Ba2N2Br (C2/c, monoclinic), uniaxially strained by -1.6% along [100]
functional: HSE06
density of electronic states g(E) within roughly 0.2 eV on either side of the Fermi level: 0.160 states/eV per atom
energy relative to the unstrained structure: 0.949 meV atom⁻¹
σ (uniaxial, tension positive): -0.773 GPa

RhSn2 (I4/mcm, tetragonal), (001)-plane biaxial strain: +1%
functional: TM
density of electronic states g(E) within roughly 0.2 eV on either side of the Fermi level: 0.386 states/eV per atom
energy relative to the unstrained structure: 2.311 meV atom⁻¹
average in-plane stress (σxx + σyy)/2 (tensile > 0): 2.512 GPa

TiAuZnAl (Pmmm, orthorhombic), constrained to the TiAuZnGa lattice
functional: r²SCAN
density of electronic states g(E) within roughly 0.2 eV on either side of the Fermi level: 0.502 states/eV per atom
mean Fermi speed: 4.833 10⁵ m/s

Sr2LaSi6 (P6/mmm, hexagonal)
functional: HSE06
remark: doubtful
density of electronic states g(E) within roughly 0.2 eV on either side of the Fermi level: 0.492 states/eV per atom

D022 VNi3, uniaxially strained by +0.8% along [001]
functional: BLYP
density of electronic states g(E) within roughly 0.2 eV on either side of the Fermi level: 0.772 states/eV per atom
mean Fermi speed: 2.525 10⁵ m/s
energy relative to the unstrained structure: 0.425 meV atom⁻¹
σ (uniaxial, tension positive): 1.388 GPa

Pd5AgSi (P4/mmm, tetragonal)
functional: PBEsol
density of electronic states g(E) within roughly 0.2 eV on either side of the Fermi level: 0.447 states/eV per atom
G_VRH: 55.72 GPa
Young's modulus E in the Hill approximation: 151.4 GPa
C11: 230.9 GPa
C12: 160.7 GPa
C13: 145.8 GPa

ScMn2Si2 (I4/mmm, tetragonal)
functional: PBEsol+SOC
density of electronic states g(E) within roughly 0.2 eV on either side of the Fermi level: 0.586 states/eV per atom
maximum site-projected spin moment: 1.778 μ_B
largest orbital moment magnitude on any atom: 0.026 μ_B

SrCu3Zn2 (P6/mmm, hexagonal)
functional: r2SCAN+rVV10
density of electronic states g(E) within roughly 0.2 eV on either side of the Fermi level: 0.319 states/eV per atom

Y2IrAuC (P4/mmm, tetragonal)
functional: HSE06
density of electronic states g(E) within roughly 0.2 eV on either side of the Fermi level: 0.259 states/eV per atom
G_VRH: 63.94 GPa
Young's modulus E in the Hill approximation: 164.8 GPa
C11: 217.7 GPa
C12: 45.28 GPa
C13: 60.90 GPa

CrCu5 (P4/mmm, tetragonal), constrained to the CrNi5 lattice
functional: MS-B86bl
density of electronic states g(E) within roughly 0.2 eV on either side of the Fermi level: 0.513 states/eV per atom

ScNi2Si2 (I4/mmm, tetragonal)
functional: r²SCAN
density of electronic states g(E) within roughly 0.2 eV on either side of the Fermi level: 0.684 states/eV per atom
directionally averaged bare plasma frequency: 5.123 eV
ab-plane unscreened plasma frequency: 4.470 eV
bare c-axis plasma frequency ωp,c: 6.228 eV
bulk resistivity × MFP, directional mean: 9.074 10⁻¹⁶ Ω m²
in-plane ρλ product: 11.29 10⁻¹⁶ Ω m²

Hf3Ge (Pm-3m, cubic)
functional: LDA
density of electronic states g(E) within roughly 0.2 eV on either side of the Fermi level: 0.901 states/eV per atom
mean Fermi speed: 3.693 10⁵ m/s